[Co(H<sub>2</sub>PO<sub>4</sub>)<sub>2</sub>(H<sub>2</sub>O)<sub>4</sub>]⁺ cation in water, octahedral, singlet, ligand bound by 2 phosphoryl O, protonated at phosphoryl O ×4; ligand, in any protonation state: phosphate
functional: ωB97M-V/SMD//B3LYP-D4 with no outer waters
intrinsic atomic orbital charge on Co: 1.50 e
mean intrinsic atomic orbital charge per H2PO4 ligand: -0.62 e
mean intrinsic atomic orbital charge per water ligand: 0.18 e
intrinsic atomic orbital charge on the most positive H: 0.453 e